Simulation summary

With optB88-vdW//rev-vdW-DF2, we obtain for the reaction CCHCHC(C)C* → CCHCHCC* + C* on Ir(211) (remark: the same calculation in rev-vdW-DF2 missed its lab check) an activation energy from the adsorbed reactant of 1.52 eV.

Calculations on *CH3N → *CH2N + *H on RuAl(100) (Al-terminated) with r2SCAN+rVV10//rev-vdW-DF2 (remark: the same calculation in rev-vdW-DF2 missed its lab check) yield an activation energy from the adsorbed reactant of 0.72 eV.

Calculations on the reaction Ru(C6H6)(chd)* → Ru(C6H6)* + chd* on Ru/Si-terminated CsCl-type RuSi(110) (chd: 1,3-cyclohexadiene) with rev-vdW-DF2 (remark: this method missed its lab check; only an estimate, as no saddle converged) yield an activation energy from the adsorbed reactant of 3.03 eV and a transition-state energy referenced to the vapor-phase reactant of 2.19 eV.

Calculations on CCHCHCCHC(C)O* dissociation into CCHCHCCHCO* and C* on Rh(211) with rev-vdW-DF2 (remark: this method missed its lab check) yield an activation energy from the adsorbed reactant of 0.66 eV.

With r2SCAN+rVV10//rev-vdW-DF2, we obtain for the reaction CCHC* → CHC* + C* on Ru(0001) precovered with 3.9 CN per nm² (1.02 nm² cell) (remark: the same calculation in rev-vdW-DF2 missed its lab check on clean surfaces' barriers; the layer rearranges into a higher form than its reference, and a lower one may exist) an activation energy from the adsorbed reactant of 1.10 eV.

With RPBE//rev-vdW-DF2, we obtain for *CH2CCHCCH → *CH2CCHCC + *H on the Al/Ni-terminated NiAl(110) facet an activation energy from the adsorbed reactant of 1.03 eV and a transition-state energy referenced to the vapor-phase reactant of -0.51 eV.

With r2SCAN+rVV10//rev-vdW-DF2, we obtain for CNH* dissociation to CN* + H* over the hexagonal MoSi2(10-11) surface with Si termination (remark: the same calculation in rev-vdW-DF2 missed its lab check) an activation energy from the adsorbed reactant of 1.31 eV.

With RPBE//rev-vdW-DF2, we obtain for CCHCHCC* dissociation into CHCHCC* and C* on Mo(111) (remark: a much lower path may exist) an activation energy from the adsorbed reactant of 1.26 eV.

With rev-vdW-DF2, we obtain for the reaction Al(N(CH3)2)2(Cp)* → Al(N(CH3)2)2* + (Cp)* on Al-terminated Al3Ti(110) (remark: this method missed its lab check; the barrier may be too low, as DFT didn't follow the whole path) an activation energy from the adsorbed reactant of 0.50 eV and a transition-state energy referenced to the vapor-phase reactant of -2.23 eV.

Calculations on the Br-transfer step from adsorbed WHBr to the W(110) surface, WHBr* → WH* + Br* with RPBE//rev-vdW-DF2 yield an activation energy from the adsorbed reactant of 0.53 eV.

With optB88-vdW//rev-vdW-DF2, we obtain for *MoOBr4 → *MoOBr3 + *Br on Mo3Si(110) (Si-terminated) (remark: the same calculation in rev-vdW-DF2 missed its lab check) an activation energy from the adsorbed reactant of 0.09 eV and a transition-state energy referenced to the vapor-phase reactant of -3.71 eV.

With RPBE//rev-vdW-DF2, we obtain for Co–CH3CH(CH2)NC(CH3)NCH(CH3)CH3 bond cleavage, Co(CH3CH(CH2)NC(CH3)NCH(CH3)CH3)* → Co* + CH3CH(CH2)NC(CH3)NCH(CH3)CH3*, on Co/Si-terminated CoSi (100) (remark: DFT didn't follow the whole path) an activation energy from the adsorbed reactant of 1.07 eV.

Calculations on the elementary step SiHCH3(ad) → CH3(ad) + SiH(ad) on TiSi(210) terminated by Si atoms (axis order b < c < a) with RPBE//rev-vdW-DF2 yield an activation energy from the adsorbed reactant of 1.49 eV.

Calculations on conversion of the ring species cyclo[CCHCHCHCH]* to cyclo[CCCHCHCH]* with release of H* onto Al/Sc-terminated Al3Sc(111) with optB88-vdW//rev-vdW-DF2 (remark: the same calculation in rev-vdW-DF2 missed its lab check) yield an activation energy from the adsorbed reactant of 1.30 eV.

With RPBE//rev-vdW-DF2, we obtain for SiH3Br_ad → SiH2Br_ad + H_ad on TiSi2(021) (C49 phase, Si termination, axes b > c > a) (remark: the saddle has no imaginary mode on a rigid slab; the reactant is unbound in this method, so this means little) an activation energy from the adsorbed reactant of 0.10 eV.

Calculations on the reaction Cu(acac)* → Cu(CH3C(O)CHC(CH2)O)* + H* on Al-terminated θ-CuAl2(001) (acac: acetylacetonate) with r2SCAN+rVV10//rev-vdW-DF2 (remark: the same calculation in rev-vdW-DF2 missed its lab check; the surface itself rearranges) yield an activation energy from the adsorbed reactant of 1.63 eV.

With RPBE//rev-vdW-DF2, we obtain for scission of chemisorbed Ti(CH3NCH2) into adsorbed Ti and adsorbed CH3NCH2 on N/Ti-terminated TiN(100) an activation energy from the adsorbed reactant of 2.02 eV.

Calculations on CH3C(O)CHC(CH2)O* → CH2C(O)CHC(CH2)O* + H* on the Ni/Si-terminated NiSi(010) surface (lattice parameters b < a < c) with r2SCAN+rVV10//rev-vdW-DF2 (remark: the same calculation in rev-vdW-DF2 missed its lab check) yield an activation energy from the adsorbed reactant of 0.92 eV.

Calculations on the reaction CH3N* → CH3* + N* on Si-terminated NbSi2(10-12) with RPBE//rev-vdW-DF2 (remark: the surface itself rearranges) yield an activation energy from the adsorbed reactant of 1.91 eV.

Calculations on the surface step SiI(ads) → I(ads) + Si(ads) on CoSi2(111) with Si termination with optB88-vdW//rev-vdW-DF2 (remark: the same calculation in rev-vdW-DF2 missed its lab check) yield an activation energy from the adsorbed reactant of 0.34 eV.

Calculations on the reaction AlH(N(CH3)2)2* → Al(N(CH3)2)2* + H* on Al/Co-terminated CoAl(110) with rev-vdW-DF2 (remark: this method missed its lab check) yield an activation energy from the adsorbed reactant of 0.09 eV and a transition-state energy referenced to the vapor-phase reactant of -3.21 eV.

Calculations on the H-transfer step from adsorbed HCN to the Ni(111) surface, HCN* → CN* + H* with rev-vdW-DF2 (remark: this method missed its lab check) yield an activation energy from the adsorbed reactant of 1.07 eV and a transition-state energy referenced to the vapor-phase reactant of -0.63 eV.

Calculations on the reaction C2H2* → 2 CH* on N-terminated ε-TaN(10-11) with rev-vdW-DF2 (remark: this method missed its lab check; a much lower path may exist) yield an activation energy from the adsorbed reactant of 2.28 eV and a transition-state energy referenced to the vapor-phase reactant of -1.36 eV.

Calculations on the reaction CH2CHO* → CH2CO* + H* on Cu(111) with rev-vdW-DF2 (remark: this method missed its lab check) yield an activation energy from the adsorbed reactant of 1.08 eV.

With r2SCAN+rVV10//rev-vdW-DF2, we obtain for *SiCl3I → *SiCl3 + *I on TaSi2(10-12) (Si-terminated) (remark: the same calculation in rev-vdW-DF2 missed its lab check) an activation energy from the adsorbed reactant of 0.33 eV and a transition-state energy referenced to the vapor-phase reactant of -0.17 eV.

Calculations on the surface reaction Mo(HCl)(NH)Cl4(ads) → Mo(NH)Cl4(ads) + HCl(ads) on Mo/N-terminated β-Mo2N(001) with r2SCAN+rVV10//rev-vdW-DF2 (remark: the same calculation in rev-vdW-DF2 missed its lab check; may include the slab's own magnetism) yield an activation energy from the adsorbed reactant of 0.87 eV.